First-principles data

gas-phase reaction Ru(C6H6)(chd) + Si(O)(OSiH3)3 → Ru(cyclo[CH2CHCHCHCHCH])(C6H6) + Si(OH)(OSiH3)3, second reactant: a molecular model of a non-bridging oxygen, which is an Si-O radical; surface modeled: silica; chd: 1,3-cyclohexadiene by collision theory for hard spheres 5 Å across (remark: not checked against measurements; no saddle was found, and the real rate may be far lower) → upper bound on log10 k_HPL at 100 °C (k in cm³/molecule/s) -9.7, upper bound on log10 k_HPL at 200 °C (k in cm³/molecule/s) -9.6, upper bound on log10 k_HPL at 300 °C (k in cm³/molecule/s) -9.6, upper bound on log10 k_HPL at 400 °C (k in cm³/molecule/s) -9.5